First-principles data

LaZrSi (space group P4/nmm) was studied in sX-LDA, where its density of electronic states g(E) within roughly 0.2 eV on either side of the Fermi level equals 1.097 states/eV per atom.
The (10-10) surface of CaCu2Ge (space group P63/mmc) (7.1 Å film) was studied in DFT (PBEsol) (remark: doubtful: this method may have relaxed the cell to another structure than the given one), where its work function Φ equals 3.55 eV.
P on the O site (site 2 of 2) in La₃BiO₆ (space group R3̄) (on 1 of 24 sublattice sites) was studied in MACE-MPA-0 (machine-learned potential), where its energy of substitution equals 4.95 eV.
Within HISS, layered antiperovskite Na₄OI₂(100) (9.3-Å-thick slab) is found to have a theoretical minimum vertical band gap of 3.948 eV.
Within DFT (PBEsol), a film with its surfaces parallel to the (010) planes of CrIrNi (thickness ≈ 8 Å, indices referred to the ordered cell, V substituted for the outermost Cr) is found to have a mean NN distance of 2.466 Å, a height difference Δz between the highest and lowest atoms of 6.224 Å and a distance from a substituted site to the nearest host atom in the film of 2.483 Å.
Within hybrid DFT (HSE06), F substituting for O (3-fold site) in SrMgS2O8 (space group R-3) (1 in 24) is found to have a theoretical widest band gap in the vicinity of the Fermi level of 3.455 eV, a theoretical energy gap between occupied and unoccupied states of 2.860 eV, a total spin moment per cell of 1 μB and a largest local magnetic moment (spin contribution) of 0.164 μB.
Within rev-vdW-DF2, a sheet of NbTe2 (space group P63/mmc) (3 layers) is found to have a density of electronic states g(E) within roughly 0.2 eV on either side of the Fermi level of 0.703 states/eV per atom.
Bi on the Ca site in tetragonal CaWO₄ (on 1 of 8 sublattice sites) was studied in DFT (r2SCAN), where its cell length a equals 5.254 Å, its lattice parameter c equals 11.36 Å, its doped-site bond distance d_avg, averaged over the 8 nearest neighbours equals 2.451 Å and its relative change in volume per atom equals 0.582 %.
A neutral Mg vacancy in Mg2CdHgTe4 (space group Amm2) (32-atom cell) was studied in PBEsol+D3(BJ) (remark: doubtful: the moment doesn't fit the electron count, so bands are partly filled on this k-mesh), where its total spin moment per cell equals 0.841 μB and its largest local magnetic moment (spin contribution) equals 0.204 μB.
ZrTi₄(101) (space group I4/m) (10.5-Å-thick slab) was studied in hybrid DFT (HSE06), where its theoretical bandgap equals 0.00 eV.
BaYAgSe₃(110) (space group Cmcm) (4.0-Å-thick slab) was studied in vdW-DF3-opt2, where its EA equals 3.89 eV.
Within DFT (r2SCAN), Ir substituting for Co in C15 TiCo2 (space group Fd-3m) (1 in 16) is found to have a cell length a of 6.624 Å, a doped-site bond distance d_avg, averaged over the 6 nearest neighbours of 2.412 Å and a relative change in volume per atom of 2.069 %.
Within WC, the (10-10) surface of Hf2Zr7 (space group P-62m) (22.4 Å film) is found to have a density of electronic states g(E) within roughly 0.2 eV on either side of the Fermi level of 1.297 states/eV per atom.
Ti₂Co₂NiSi₄(112̄0) (space group P3̄m1) (3.8-Å-thick slab) was studied in HISS (remark: doubtful: it includes the strain energy of another functional's geometry), where its E_surf equals 1.93 J m-2.
Within optB88-vdW, In2GaAl2As5 (space group C2) (remark: doubtful: it includes the strain energy of another functional's geometry) is found to have an E_form of -0.40 eV atom⁻¹.
Within hybrid DFT (HSE06), a film with its surfaces parallel to the (101̄0) planes of Hf₆CuTe₂ (thickness ≈ 13 Å, indices referred to the ordered cell, Zr substituted for the outermost Hf) is found to have a spin polarisation of the electronic states near the Fermi level of 25.64 % and a largest local magnetic moment (spin contribution) of 0.654 μB.
Zr₄AlIn (space group Amm2) was studied in DFT (r2SCAN), where its transverse acoustic velocity vT in polycrystalline form equals 2.870 km/s and its elastic Debye temperature θD equals 342.6 K.
A neutral vacant In site (site 4 of 4) in In₇As₅Sb₂ (space group I4̄m2) (28-atom simulation cell) was studied in DFT (r2SCAN), where its mean outward relaxation of the nearest neighbours around the defect equals -0.170 Å and its greatest distance moved by any host atom equals 0.201 Å.
Within DFT (r2SCAN), the (11-20) surface of Mg2CdZnSe4 (space group P3m1) (4.2 Å film) is found to have an ionization potential of 6.42 eV.
Within DFT (r2SCAN), La₈AgCu₂(010) (space group C2/m) (7.7-Å-thick slab) is found to have an E_surf of 0.82 J m-2.
Within rVV10, Sr₂RuH₆ (space group Fm3̄m) (remark: doubtful: it includes the strain energy of another functional's geometry) is found to have an E_form of -0.61 eV atom⁻¹.
Within r2SCAN+rVV10, Ti₅As₂S (space group Pbam) is found to have a density of electronic states g(E) within roughly 0.4 eV on either side of the Fermi level of 0.689 states/eV per atom.
IrPdGe₂(100) (space group Pmn2₁) (10.9-Å-thick slab) was studied in DFT-LDA, where its density of electronic states g(E) within roughly 0.2 eV on either side of the Fermi level equals 0.358 states/eV per atom.
Within DFT (r2SCAN), Zn₄Ag₃ (space group I4/mmm) is found to have a volume per atom of 15.3 Å³ per atom.